Calculated properties

Ti₂ScYO₆ (space group P2₁/c)
functional: MACE-MPA-0 (machine-learned potential)
lowest optical phonon at the zone centre (negative if imaginary): -66.68 cm⁻¹

AgRbI₂ (space group P3̄m1), external pressure of 4 GPa
functional: DFT-r2SCAN
lowest optical phonon at the zone centre (negative if imaginary): 65.36 cm⁻¹

VTi₂HfSi₄ (space group Pmm2)
functional: PET-OMAD-S (machine-learned potential)
lowest optical phonon at the zone centre (negative if imaginary): 71.45 cm⁻¹

C3Si (space group P-4m2), +2% biaxial strain in the (001) plane
functional: DFT-PBEsol
lowest optical phonon at the zone centre (negative if imaginary): 467.8 cm⁻¹
mean electronic relative permittivity: 7.183

AgMgP (space group Pnma), (001) biaxial strain, ε = +1.5%
functional: CHGNet 0.3.0+D3(BJ) (machine-learned potential)
lowest optical phonon at the zone centre (negative if imaginary): 51.33 cm⁻¹

BiSbSe₃, nanosheet, both in-plane lattice constants changed by +1%
functional: PET-MAD-S 1.6 (machine-learned potential)
lowest optical phonon at the zone centre (negative if imaginary): 40.08 cm⁻¹

mercury telluride (space group P3₂21)
functional: PBE+D3(BJ)
lowest optical phonon at the zone centre (negative if imaginary): 25.11 cm⁻¹

Ti₂YKO₆ (space group Amm2)
functional: MACE-MPA-0+D3(BJ) (machine-learned potential)
lowest optical phonon at the zone centre (negative if imaginary): -63.34 cm⁻¹

LiNiAl2 (space group Fm-3m), at 4 GPa
functional: DFT-PBE
lowest optical phonon at the zone centre (negative if imaginary): 229.6 cm⁻¹

Ni₂PdPt (space group P4mm)
functional: EAM (force field)
lowest optical phonon at the zone centre (negative if imaginary): 96.21 cm⁻¹

SnPdTh (space group F4̄3m)
functional: DFT-PBEsol
lowest optical phonon at the zone centre (negative if imaginary): 133.9 cm⁻¹

ordered GeSe₀.₇₅Te₀.₂₅ (space group Pm)
functional: rev-vdW-DF2
lowest optical phonon at the zone centre (negative if imaginary): 19.92 cm⁻¹